Calculated properties

Calculations on the reaction O-InMe2* + glycol → O-InMe(OCH2CH2OH)* + CH4 (co-reactant's ligand exchange; following O-H* + InMe3 → O-InMe2* + CH4; the grafted In is bonded to one O and one OH of the surface) on OH-terminated α-cristobalite SiO2(101) with 4.9 OH nm⁻² as single silanols (simulation cell of area 1.63 nm²) with transition-state theory on r²SCAN+rVV10 (remark: this method missed its lab check on barriers) yield a base-10 logarithm of the forward reaction rate constant (s⁻¹) from the adsorbed complex at 100 °C of -0.9, a base-10 logarithm of the forward reaction rate constant (s⁻¹) from the adsorbed complex at 200 °C of 1.8, a base-10 logarithm of the forward reaction rate constant (s⁻¹) from the adsorbed complex at 300 °C of 3.6 and a base-10 logarithm of the forward reaction rate constant (s⁻¹) from the adsorbed complex at 400 °C of 4.9.